DFT results

compound & symmetry & system & theory & result \\
\hline
AgCuCl₆ & P312, no. 149 & - & PET-MAD-S 1.6 (machine-learned potential) & bulk modulus K 38 GPa \\
β-cristobalite silica & I-42d, no. 122 & -2.4% biaxial strain parallel to (100) & r²SCAN & E_strained − E_unstrained 6.545 meV per atom; ⟨σ∥⟩ (tension positive) -2.536 GPa \\